Computed values

GaAlS2Se (space group Cm), ε_biax = +0.5% in the (100) plane by PBEsol → strain energy 0.229 meV atom⁻¹, mean in-plane stress σ∥ (positive = tensile) 0.432 GPa
SrBi2O4 (space group R-3m), +3% uniaxial strain along [11-20] by rVV10 → strain energy 2.147 meV atom⁻¹, uniaxial tensile stress (negative in compression) 1.236 GPa
ordered Mg0.5Zn0.5O (space group P-4m2), uniaxial ε_[001] = +2%, ε⊥ = 0 by r2SCAN → strain energy 2.093 meV atom⁻¹, uniaxial tensile stress (negative in compression) 3.111 GPa
γ-CsPbI3, ε_biax = -0.5% in the (001) plane by PBEsol → strain energy 0.161 meV atom⁻¹, mean in-plane stress σ∥ (positive = tensile) -0.121 GPa
ordered Mg0.25Cd0.75S0.5Se0.5 (space group R3m), ε_biax = +2% in the (0001) plane by PET-OMat-S (machine-learned potential) → strain energy 6.254 meV atom⁻¹, mean in-plane stress σ∥ (positive = tensile) 2.248 GPa
LaCr2Si2C (space group P4/mmm), uniaxial ε_[001] = +1%, ε⊥ = 0 by SevenNet-0 (machine-learned potential) → strain energy 0.897 meV atom⁻¹, uniaxial tensile stress (negative in compression) 1.945 GPa
ordered Hg0.75Zn0.25S0.5Te0.5 (space group Pmm2), ε_biax = -2.4% in the (001) plane by Stillinger-Weber (force field) → strain energy 5.713 meV atom⁻¹, mean in-plane stress σ∥ (positive = tensile) -1.422 GPa
Ag2Ga2S3Te (space group C2), +1.5% biaxial strain in the (001) plane by PBEsol → strain energy 2.335 meV atom⁻¹, mean in-plane stress σ∥ (positive = tensile) 1.091 GPa